DFT results

crystal & symmetry & case & theory & remark & result \\
\hline
tetragonal rutile SnO₂ & - & Al atom occupying a Sn lattice site (Al_{Sn}), total magnetic moment 2 μB for q = +1 and 1 μB for q = 0 & hybrid DFT (HSE06) & such values missed their lab check & effective phonon energy (charge +1, along the +1/0 configuration coordinate) 27 meV; relaxation energy (charge 0, from the geometry of charge +1) 1.10 eV; Huang Rhys factor (charge 0, from the geometry of charge +1) 30; effective phonon energy (charge 0, along the +1/0 configuration coordinate) 31 meV; emission width at 0 K (electron capture at charge +1) 0.43 eV \\
ZnSe & - & P atom occupying a Se lattice site (P_{Se}), total magnetic moment 0 μB for q = +1 and 1 μB for q = 0 & DD-r2SCAN & one vibration describes it poorly; such values missed their lab check & effective phonon energy (charge +1, along the +1/0 configuration coordinate) 23 meV; Huang Rhys factor (charge 0, from the geometry of charge +1) 130; effective phonon energy (charge 0, along the +1/0 configuration coordinate) 19 meV \\
anatase TiO₂ & I4₁/amd & Al atom occupying a Ti lattice site (Al_{Ti}), total magnetic moment 1 μB for q = 0 and 0 μB for q = -1 & hybrid DFT (HSE06) & the same atoms are lower as another defect; such values missed their lab check & effective phonon energy (charge 0, along the 0/-1 configuration coordinate) 42 meV; relaxation energy (charge -1, from the geometry of charge 0) 1.57 eV; Huang Rhys factor (charge -1, from the geometry of charge 0) 28; effective phonon energy (charge -1, along the 0/-1 configuration coordinate) 52 meV; emission width at 0 K (electron capture at charge 0) 0.67 eV \\
InGaZnO4 & P2/m & Sn on Ga's site next to Zn on Ga's site, with its cations ordered, net spin 1 μB at charge +1 and 0 μB at charge 0 & DD-r2SCAN & such values missed their lab check & effective phonon energy (charge +1, along the +1/0 configuration coordinate) 26 meV; relaxation energy (charge 0, from the geometry of charge +1) 1.31 eV; Huang Rhys factor (charge 0, from the geometry of charge +1) 39; effective phonon energy (charge 0, along the +1/0 configuration coordinate) 30 meV; emission width at 0 K (electron capture at charge +1) 0.52 eV \\
beta-Ga₂O₃ & - & complex formed by a Li atom occupying a Ga lattice site and an O vacancy (Li_{Ga}–V_{O}), mean bond lengths 1.84 Å to the 4 O neighbours of the Ga site and 1.91 Å to the 3 Ga neighbours of the O site, net magnetization 2 μB at charge +2 and 1 μB at charge +1 & DFT (r2SCAN) & one charge would lose its carrier to a band; such values missed their lab check & effective phonon energy (charge +2, along the +2/+1 configuration coordinate) 30 meV; relaxation energy (charge +1, from the geometry of charge +2) 0.81 eV; Huang Rhys factor (charge +1, from the geometry of charge +2) 19; effective phonon energy (charge +1, along the +2/+1 configuration coordinate) 34 meV; emission width at 0 K (electron capture at charge +2) 0.44 eV \\
bixbyite In₂O₃ & - & interstitial N atom (Nᵢ), total magnetic moment 1 μB for q = +4 and 0 μB for q = +3, metastable configuration at q = +3 & DFT (r2SCAN) & the same atoms are lower as another defect; one charge would lose its carrier to a band; such values missed their lab check & effective phonon energy (charge +4, along the +4/+3 configuration coordinate) 30 meV; relaxation energy (charge +3, from the geometry of charge +4) 1.54 eV; Huang Rhys factor (charge +3, from the geometry of charge +4) 37; effective phonon energy (charge +3, along the +4/+3 configuration coordinate) 38 meV \\